DFT results

With rev-vdW-DF2, we obtain for an ordered monolayer of the phosphonic acid C11H26NO3P (R-PO(OH)2 → RPO3H* + H*, R = 11-aminoundecyl, H* on a surface anion) on bare (1̄11)-oriented monoclinic ZrO₂ surface (remark: this kind of calculation missed its lab check; at one density or more, a proton has passed between the heads, so the equation gives their average form; at one density or more, protons moved, so the layer isn't quite the equation's product) a molecular surface concentration (2.25 or 4.51, whichever has the lower energy per molecule) of 2.25 molecules/nm².
With r²SCAN, we obtain for an In atom (with a share of the trapped electrons; neighbours O at 2.03, 2.26 and 2.30 Å; nearest metal Ga at 2.66 Å; 1.45 Å from the defect) at an O vacancy (charge 0; the missing O was bonded to 2 In and 1 Ga; nearest metals In at 1.4 Å, Ga at 1.8 Å, In at 2.9 Å, In at 3.3 Å and Zn at 3.5 Å) in amorphous In-Ga-Zn-O (In:Ga:Zn = 3:1:1) (remark: not checked against measurements; a learned potential made the glass; includes a lasting rearrangement of the glass; with the core hole its sign may differ) an initial-state In 1s core-level shift (CLS) from the mean In binding energy in the defect-free film of 0.64 eV and an In 1s binding energy shift without final-state effects, relative to the same atom in the absence of the defect of 0.32 eV.
With HSE06 on r2SCAN+rVV10 geometries, we obtain for Pca2₁ Hf₀.₅Zr₀.₅O₂ with Y on 6.25% and Ta on 6.25% of the cation sites (film orientation (001), biaxial strain +2%, one Hf₁₄Zr₁₄Y₂Ta₂O₆₄ SQS, switching path: uniform, polar ↔ spacer layer swap) (remark: not checked against measurements; the path passes a structure below both polar states; may be too low, as this method's own top may lie elsewhere) a ferroelectric switching energy barrier of 2.6 meV per formula unit.
Calculations on the Langmuir–Hinshelwood step TaBr₅* + Si* → TaBr₄* + SiBr* on Si-precovered (11.8 Si per nm²), Si-terminated TaSi₂(101̄2) (1.53 nm² surface supercell) with rev-vdW-DF2 (remark: this method missed its lab check on clean surfaces' barriers; the surface itself rearranges) yield a reaction barrier referenced to the separately adsorbed reactants of 0.69 eV.
Calculations on an Ag atom inserted into amorphous In₂O₃ (charge state q = +1, arithmetic mean over cells) with r²SCAN (remark: a learned potential made the glass) yield an Ag Bader charge, transition-state configuration of migration of 0.52 e, a saddle-point net spin moment for migration of 0.0 Bohr magnetons, an Ag nearest-neighbor distance at the top of the migration barrier of 2.05 Å and an E_strain(TS) of the amorphous host, migration of 2.38 eV.
With r²SCAN, we obtain for a Zn atom (bonded to 4 O; 2.71 Å from the defect) at an O vacancy holding two H (charge +2; as one H on metal and a hydroxyl; the missing O was bonded to 3 In and 1 Zn; nearest metals In at 2.1 Å, In at 2.1 Å, Zn at 2.5 Å, In at 2.6 Å and Zn at 3.2 Å) in amorphous In-Ga-Zn-O (In:Ga:Zn = 2:1:3) (remark: not checked against measurements; a learned potential made the glass; without the cell's charged background, about 0.2 eV higher per unit of positive charge; with the core hole its sign may differ) an initial-state Zn 1s core-level shift (CLS) from the mean Zn binding energy in the defect-free film of -0.05 eV and a Zn 1s binding energy shift without final-state effects, relative to the same atom in the absence of the defect of 0.14 eV.
With HSE, we obtain for a Ga vacancy near the interface of SiO₂ on the polar faces of Al₀.₂₅Ga₀.₇₅N (0.8 Å into the Al0.25Ga0.75N from interface 1, the metal face, (0001), of Al0.25Ga0.75N against SiO2, at a site bonded to 3 N + 1 O) (remark: one site in one model; includes a wider rearrangement of the stack; this method missed its lab check) a thermodynamic charge-state transition energy (+2/+1) from the valence band top of Al₀.₂₅Ga₀.₇₅N of 1.98 eV, a CTL (+2/+1) depth below the Al₀.₂₅Ga₀.₇₅N CBM of 1.74 eV, a +2/+1 CTL referenced to the VBM of amorphous SiO₂ of 2.96 eV, a CTL (+2/+1) depth below the a-SiO₂ CBM of 4.52 eV, a thermodynamic charge-state transition energy (+1/-2) from the valence band top of Al₀.₂₅Ga₀.₇₅N of 2.20 eV and a CTL (+1/-2) depth below the Al₀.₂₅Ga₀.₇₅N CBM of 1.52 eV.
Calculations on CH₃CH₂OH* → CH₃CHOH* + H* on Ru(0001) with 1.9 nm⁻² of preadsorbed 1,3-cyclohexadiene (1.59 nm² cell, chd: 1,3-cyclohexadiene) with harmonic transition-state theory on optB88-vdW//rev-vdW-DF2 (remark: the same calculation in rev-vdW-DF2 missed its lab check on clean surfaces' barriers) yield a log10 k_f(200 °C) in s⁻¹ of 4.9, a log10 k_f(300 °C) in s⁻¹ of 6.2, a log10 k_f(400 °C) in s⁻¹ of 7.1 and a lg(k_rev/s⁻¹) at 300 °C, site-normalised, unit coverages of 5.4.
With HSE06 ΔSCF on r2SCAN+rVV10 geometries, we obtain for a C atom (bonded to 3 H and Si, and to Hf of the surface) of intact adsorbed SiMe4 on clean (001)-oriented monoclinic HfO₂ surface (coverage = 0.95/nm2) (remark: not checked against measurements; the surface is metastable, as it has a lower form) a core-level C 1s binding-energy shift (relative to C bonded to 3 H and Si in gaseous SiMe4) of -0.13 eV.
With ωB97X-D3(BJ), we obtain for gaseous Nb(CF3)Cl4⁻ (doublet, anion of: tetrachloro(trifluoromethyl)niobium) a Nb Hirshfeld charge of 0.57 e, a Hirshfeld charge q(CF₃) of -0.46 e, a least positive Hirshfeld charge at a single Cl center of -0.38 e, a highest Hirshfeld charge on any Cl atom of -0.23 e, a Hirshfeld spin population on the Nb atom of 0.81 and a Hirshfeld spin on the CF3 fragment of 0.03.
With rev-vdW-DF2, we obtain for the band of the Si-O stretch of OH bonded to Si (the higher in wavenumber of 2 such; one mode per cell) at the reacting site after the step O-H* + O-Hf(OH)3* → (O)2Hf(OH)2* + H2O (earlier: HfCl4 binds at O-H and loses Cl as HCl, then H2O replaces the grafted group's Cl with OH, releasing HCl (three times)) on amorphous SiO₂ with 4.1 OH/nm² (1.5 nm² supercell) (remark: not checked against measurements; one small patch, and a learned potential made the glass; the product may have lower forms) an IR intensity per cell from the dynamic dipole normal to the surface of 200 km/mol.
With transition-state theory on RPBE with r2SCAN+rVV10's prefactor, we obtain for a single Ag adatom on Ir(111) under 1.5% of biaxial compression (remark: not checked against measurements) a hopping rate per path in the easiest direction at 25 °C of 5.9e+10 s⁻¹.
With harmonic transition-state theory on rev-vdW-DF2, we obtain for the reaction Rh(C2H4)2(acac)* → Rh(C2H4)(acac)* + C2H4* on Rh(111) precovered with 6.4 CH3 per nm² (1.57 nm² cell, acac: acetylacetonate) (remark: this method missed its lab check on clean surfaces' barriers; a lower path may have been missed; DFT didn't follow the whole path; may be too fast, as any rise to the separated fragments isn't counted) a log10 k_f(200 °C) in s⁻¹ of -2.1, a log10 k_f(300 °C) in s⁻¹ of 0.2, a log10 k_f(400 °C) in s⁻¹ of 1.9 and a log10 of the reactive sticking coefficient at 300 °C, neglecting site blocking by the layer of -10.4.
With transition-state theory on RPBE with PBEsol's prefactor, we obtain for a single Hf adatom at a B step (with a triangular microfacet) of Pd(111) (remark: the same calculation in r2SCAN+rVV10 missed its lab check on barriers; the adatom is metastable, as it's lower once it enters or rearranges the surface; the slab's magnetism may be an artefact) a hop-over (roll-over) step-descent rate per path at 25 °C of 7.5e-10 s⁻¹, a hop-over (roll-over) step-descent rate per path at 100 °C of 1.4e-05 s⁻¹, a hop-over (roll-over) step-descent rate per path at 250 °C of 0.96 s⁻¹ and a hop-over (roll-over) step-descent rate per path at 400 °C of 470 s⁻¹.
With GGA-PBEsol, we obtain for Zn solute at the Σ9(114)[11̄0] STGB in fcc Cu (one segregated atom for every 1.08 nm² of boundary) (remark: only its sign in r2SCAN was checked against measurements) a Rice-Wang change in work of separation per solute atom, solute left in its as-cleaved position (negative if embrittling) of -0.14 eV.
Calculations on a surface Mg atom (bonded to 4 O, and to F of the adsorbate; 0.1 Å below the adsorbate-free surface's top heavy atom; one of 2 alike) beside the adsorbed product of the step WF6 → WF5* + F* on clean MgO(100) slab (coverage = 0.71/nm2) with r2SCAN ΔSCF on r2SCAN+rVV10 geometries (remark: its lab check passed, but had no case like this; the product may have lower forms) yield a XPS chemical shift of Mg 2p3/2 from the substrate component of 1.19 eV, a Mg 2p3/2 XPS shift due to initial-state effects, measured from the substrate's own peak of 0.87 eV and a final-state contribution to the Mg 2p3/2 core-level shift relative to the substrate peak of 0.32 eV.
With HSE06 on r2SCAN geometries, we obtain for an O atom (bonded to 4 Zn; 2.20 Å from the defect) at interstitial H (charge -1; as a hydroxyl; nearest metals Zn at 2.2 Å, Zn at 2.3 Å, Zn at 2.4 Å, Zn at 2.4 Å and Zn at 2.5 Å) in non-crystalline In-Zn oxide of metal composition In:Zn = 1:5 (remark: such values missed their lab check; a learned potential made the glass; metals trap two of the electrons, and in HSE06 such forms are almost never as stable as charge +1; includes a lasting rearrangement of the glass) a ¹⁷O C_Q of -2.83 MHz.
Calculations on the reaction Ni(iPr-dad)2* → Ni(iPr-dad)* + iPr-dad* on Ni/Si-terminated NiSi(111) precovered with 7.8 Ni per nm² (1.54 nm² cell, iPr-dad: 1,4-diisopropyl-1,4-diazabutadiene) with harmonic transition-state theory on RPBE//rev-vdW-DF2 (remark: DFT didn't follow the whole path; may be too fast, as any rise to the separated fragments isn't counted) yield a log10 k_f(200 °C) in s⁻¹ of 1.0, a log10 k_f(300 °C) in s⁻¹ of 3.3, a log10 k_f(400 °C) in s⁻¹ of 4.9 and a log10 of the reactive sticking coefficient at 300 °C of -15.2.
With RPBE on r2SCAN geometries, we obtain for Mo in solid solution in ruthenium monosilicide in Pm3̄m (chemical potentials bounded by the elemental phases or spontaneous vacancy formation, competing compounds not considered) (remark: the same calculation in r2SCAN missed its lab check; this route is in doubt) an equilibrium activation energy Q for diffusion via Si vacancies in the Ru-rich limit, measured from its lowest-energy site of 4.73 eV and a Si-rich equilibrium activation enthalpy of diffusion via V_Si, with its most stable site as the zero of energy of 6.14 eV.
With r2SCAN+rVV10, we obtain for the band of the symmetric Hf-O stretch of O bonded to Hf and Si (mixed with the Si-O stretch of O bonded to Hf and Si; one mode per cell) at the reacting site after the step O-H* + O-HfCl3* → (O)2HfCl2* + HCl (earlier: HfCl4 binds at O-H and loses Cl as HCl) on (OH + H)/Si(100)-(2×1) with one pair on every dimer and all pairs oriented alike along the row (1.2 nm² supercell) (remark: not checked against measurements; the product may have lower forms) an IR intensity per cell from the dynamic dipole normal to the surface of 0.2 km/mol.
Calculations on O on P's site next to Si on In's site in zinc-blende InP in F-43m (charge +1, spin 1/2, about Cs symmetry, nucleus: O with 1 Si at 1.62 Å and 1 In at 2.27 Å, part of the defect, 3.2 Å from the atom with the most spin) with PBEsol on HSE06 geometries (remark: this charge is never the stable one) yield a ¹⁷O hyperfine coupling (A_xx + A_yy + A_zz)/3 of -116 MHz, an A_dip(¹⁷O) (A∥ = A_iso + 2A_dip) of -4.10 MHz, a ¹⁷O C_Q of -4.41 MHz and a net spin within the atom's Voronoi cell of 0.080 electrons.
With r²SCAN, we obtain for an O atom (bonded to 4 In; 2.65 Å from the defect) at an O vacancy with one H 4.3 Å away (charge -1; as H on metal; the missing O was bonded to 2 In and 1 Ga; the metals nearest to the vacant site are In at 1.8 Å, In at 2.0 Å, In at 2.2 Å, In at 2.3 Å and In at 3.8 Å) in non-crystalline In-Ga oxide of metal composition In:Ga = 2:1 (remark: such values missed their lab check; a learned potential made the glass; it may ionize in a larger cell; metals trap two of the electrons, and in HSE06 such forms are almost never as stable as charge +1) a ¹⁷O C_Q of -2.89 MHz and an asymmetry parameter η of the electric field gradient tensor of 0.88.
Calculations on cobalt on the aluminum sublattice at a threading mixed dislocation with b = 1/3⟨11-23⟩ in aluminum nitride in P6₃mc (Burgers vector b = 1/3⟨11-23⟩, ξ ∥ [0001], glide plane (11̄00), most stable core structure found, defect spacing of 10.0 Å along the dislocation line) with r²SCAN (remark: not checked against measurements) yield a charge transition level ε(+1/0) at the dislocation core, relative to the bulk VBM of 1.03 eV, a charge transition level ε(0/-1) at the dislocation core, relative to the bulk VBM of 2.30 eV, a charge transition level ε(-1/-2) at the dislocation core, relative to the bulk VBM of 2.97 eV, a bulk defect level (+1/0) above E_v of 0.55 eV, a bulk defect level (0/-1) above E_v of 1.86 eV and a bulk defect level (-1/-2) above E_v of 4.73 eV.
Calculations on a Si dangling bond (backed by two Si and one Ge, a centre of the Pb family) near the interface of SiO₂ on strained Si₀.₇₅Ge₀.₂₅(001), lattice-matched in-plane to Si (0.9 Å into the Si0.75Ge0.25 from interface 1, total charge 0, reaction: Si-H + H2S → Si-SH + H2) with HSE (remark: one path at one site in one model; the reactants have a lower arrangement; not checked against measurements) yield an E_IS − [E(neutral passivated site) + E(H₂S, gas)] of 1.03 eV.
Calculations on an O atom (bonded to 2 Si at 1.61 to 1.64 Å with an angle of 132°; 4.2 Å from the defect's centre; 0.8 Å into the amorphous SiO2 from the Si0.75Ge0.25/SiO2 interface at the channel's upper face) at a Si vacancy with added 2 H (charge -1; spin moment 1 μB; 2.5 Å into the Si0.75Ge0.25 from the Si0.75Ge0.25/SiO2 interface at the channel's upper face) in a stack of HfO2/SiO2 on Si0.75Ge0.25(001) strained to Si with PBEsol ΔSCF on HSE06 geometries (remark: atoms' shifts narrowly missed their lab check; one small model of the interface; the alloy is an ordered stand-in) yield an initial-state contribution to the O 1s core-level shift, referenced to the mean line in the defect-free amorphous SiO₂ on the channel's upper face of -0.22 eV and a final-state (core-hole screening) term of the O 1s binding-energy shift relative to the average line in the amorphous SiO₂ on the channel's top face without the defect of -0.48 eV.
Calculations on Ba on Sb's site in BiSbTe3 in P2/m (an ordered alloy) with r2SCAN+rVV10 yield a nearest-neighbour distance d_NN of Ba (neighbour: Te), charge -1 of 3.33 Å and a Ba off-site displacement, q = -1 of 0.08 Å.
With LAK on r2SCAN geometries, we obtain for an O atom (bonded to 2 Ga and 2 Zn; 3.70 Å from the defect) at an O vacancy holding one H (charge -1; as H on metal; the missing O was bonded to 2 Ga and 1 Zn; nearest metals Ga at 1.6 Å, Zn at 1.8 Å, Ga at 3.1 Å, Zn at 3.4 Å and Ga at 3.5 Å) in non-crystalline Ga-Zn oxide of metal composition Ga:Zn = 2:1 (remark: such values missed their lab check; a learned potential made the glass; metals trap two of the electrons) a ¹⁷O C_Q of -2.38 MHz.
With r2SCAN+rVV10 on rescaled r2SCAN geometries, we obtain for interstitial Cl in NbN in P-6m2 (Cl takes a site of N and pushes that atom out, under 1 bar each of HCl and H2, if no compound forms) (remark: not checked against measurements; the small cell strains the interstitial, raising its energy) a log₁₀ c_eq (dissolved Cl atoms per host atom, T = 100 °C) of -126.0, a log₁₀ c_eq (dissolved Cl atoms per host atom, T = 400 °C) of -72.1 and a log₁₀ c_eq (dissolved Cl atoms per host atom, T = 800 °C) of -47.0.
Calculations on a bilayer of GaSe-type Ga2SeTe (Se-Ga-Ga-Te from the bottom) in AbbA BaaB stacking (stacking written from the bottom layer up, anion sites capitalized) with optB86b-vdW (remark: not checked against measurements) yield a computed energy band gap of 0.9 eV.
With r2SCAN on r2SCAN+rVV10 geometries, we obtain for one Xe atom in hydrogenated amorphous silicon, with 10% H (modelled as H12Si108) (at one cell's lowest site, centred 2.13 Å from the nearest atom of the undisturbed glass, closest contact Xe to H 2.62 Å) (remark: not checked against measurements; a learned potential made the glass) an E_sol (vs. free gas, < 0 if bound) of 1.01 eV.
With rev-vdW-DF2//r2SCAN+rVV10, we obtain for the ligand transfer F* + Zn(CH3)2 → CH3* + ZnF(CH3), which hands CH3 to a top Hf atom (originally bonded to 6 F) on amorphous HfF4 (1.39 nm² cell) (remark: r2SCAN+rVV10 missed its lab check on barriers; one site of one small amorphous model) an activation energy from the initial state of 0.10 eV, an apparent activation barrier relative to the separated reactants of -0.24 eV, a reverse barrier (from the adsorbed state) of 0.11 eV and an overall energy barrier, desorption included (largest energy rise from any state to any later state) of 1.48 eV.
With r²SCAN, we obtain for an O atom (bonded to 2 In and 1 Zn; 1.42 Å from the defect) at interstitial H (charge +1; as a hydroxyl; nearest metals In at 2.5 Å, In at 2.6 Å, In at 2.6 Å, In at 2.7 Å and In at 3.2 Å) in amorphous In-Ga-Zn-O (In:Ga:Zn = 10:1:1) (remark: not checked against measurements; a learned potential made the glass; without the cell's charged background, about 0.2 eV higher per unit of positive charge; with the core hole its sign may differ) an initial-state O 1s core-level shift (CLS) from the mean O binding energy in the defect-free film of -0.07 eV and an O 1s binding energy shift without final-state effects, relative to the same atom in the absence of the defect of 0.41 eV.